Calculated properties

formula, symmetry, theory, result
Sc-Co-Ir-Sn compound Sc3CoIr2Sn3, P-62m, r²SCAN, shear modulus μ 73.5 GPa; E 187 GPa; lateral contraction ratio ν 0.27; crystal density 9.55 g/cm³; bulk modulus B 135 GPa; universal anisotropy 0.23
C11H11N3O4, P-1, r²SCAN+rVV10, pressure derivative of the band gap -27.4 meV/GPa; calculated dE_g/d ln V 0.43 eV; calculated V(∂E_g^dir/∂V) 0.30 eV; bulk modulus B 15.8 GPa
calcium uranium oxide (CaUO3), Pmma, r²SCAN+U shifted to the HSE06 gap, calculated optical absorption onset relative to E_g 0.13 eV; direct absorption onset at α = 10 μm⁻¹ 3.20 eV; optical absorption coefficient for vertical transitions at a wavelength of 589 nm 0.00 per μm; theoretical maximum power conversion efficiency of a 0.5 μm thick solar cell from direct absorption 13.2 %
Hf-In compound Hf2In, I4/mmm, r²SCAN, single-crystal elastic constant C11 131 GPa; single-crystal elastic constant C12 116 GPa; single-crystal elastic constant C13 104 GPa; single-crystal elastic constant C33 126 GPa; single-crystal elastic constant C44 110 GPa; single-crystal elastic constant C66 74.8 GPa
La-Sc-Ga compound La4ScGa5, P4/mmm, r²SCAN, electric field gradient (EFG) V_zz at scandium nuclei 1.56 ×10²¹ V/m²; η_Q(Sc) 0.00; Sc quadrupolar coupling magnitude 8.29 MHz; position of the highest-frequency peak in the scandium NQR spectrum 1.78 MHz
TaNi12Ga3, P4/mmm, r²SCAN, density of states at the Fermi level with spin-orbit coupling 0.51 per eV per atom
Ta-Rh-Ir compound Ta5RhIr4, P4/mmm, r²SCAN, Drude plasma energy ħΩ_p 7.11 eV; rms electron group velocity at E_F 6.69 ×10⁵ m/s; resistivity–mean free path product (ρλ) 6.90 ×10⁻¹⁶ Ω m²; smallest principal plasma frequency 6.37 eV; plasma frequency along the direction where it is highest 7.46 eV; electrical resistivity times electron mean free path (ρ·λ) for transport along the best axis 6.12 ×10⁻¹⁶ Ω m²
Y2MgC, P63/mmc, r²SCAN, Drude plasma energy ħΩ_p 1.77 eV; rms electron group velocity at E_F 2.60 ×10⁵ m/s; resistivity–mean free path product (ρλ) 44.1 ×10⁻¹⁶ Ω m²; smallest principal plasma frequency 1.39 eV; plasma frequency along the direction where it is highest 1.94 eV; electrical resistivity times electron mean free path (ρ·λ) for transport along the best axis 40.0 ×10⁻¹⁶ Ω m²